{"compound": "tetragonal Rb5AuO2Te", "space_group": "P4/mmm, No. 123", "method": "HISS", "electron band mass [m_0]": 0.89}
{"compound": "cubic WMo2Cr", "space_group": "F-43m, No. 216", "system": "biaxially strained by -2.25% in the (001) plane, cell otherwise fixed", "method": "LAK", "total energy per atom referenced to zero strain [meV atom⁻¹]": 32.92, "average in-plane stress (tensile positive) [GPa]": -16.13}
{"compound": "Li2TlGaSe4", "space_group": "I-4", "method": "r2SCAN+D4", "electron band mass [m_0]": 0.27}
{"compound": "tetragonal MoPt2Al", "space_group": "P4/mmm, No. 123", "method": "SCAN+rVV10", "density of states within about 0.2 eV of the Fermi energy [states/eV per atom]": 0.641, "average v_F [10⁵ m/s]": 4.644}
{"compound": "PtGe2", "space_group": "Pnnm", "method": "optB86b-vdW", "density of states within about 0.2 eV of the Fermi energy [states/eV per atom]": 0.381}
{"compound": "Ba3P2O2Se6", "space_group": "P-3m1", "system": "on the lattice of Ba3P2O2S6", "method": "HSE03", "theoretical minimum direct band gap [eV]": 1.424}
{"compound": "Y6InBiCO", "space_group": "F-43m", "method": "BEEF-vdW", "theoretical band-gap energy [eV]": 0.0}
{"compound": "LiLa2AuO2Te2", "space_group": "P-4m2", "system": "+0.75% biaxial strain in the (001) plane", "method": "HISS", "theoretical band-gap energy [eV]": 2.4}